trigonal Sn3Pt2Se10 [P-3m1, #164] was studied in r²SCAN+D3(BJ), where its mass density equals 7.079 g cm⁻³, its mean nearest-neighbour (NN) spacing equals 2.631 Å, its unit cell dimension a equals 3.785 Å, its c-axis lattice parameter equals 29.04 Å and its mean bond length between the Se site and its 3 nearest neighbours equals 2.632 Å.

Within r2SCAN meta-GGA, cubic TiMoMn4 [F-43m, #216] (-1.6% (001) biaxial strain) is found to have a mass density of 8.280 g cm⁻³, a mean nearest-neighbour (NN) spacing of 2.428 Å, a minimum first-shell distance around Mo of 2.730 Å, a maximum first-shell bond length around molybdenum of 2.873 Å and a perpendicular strain ε⊥ along the (001) normal of 2.401 %.